At the DFT-LDA level, Mo4SSe5Te2 in P3m1 (biaxially strained by +0.8% in the (0001) plane) shows a theoretical energy band gap of 0.2 eV.

At the PBE+D3(BJ) level, ZrReSe4 in P-6m2 ([11-20] axis strained by +2.4%, remaining dimensions unchanged) shows a theoretical energy band gap of 0.0 eV.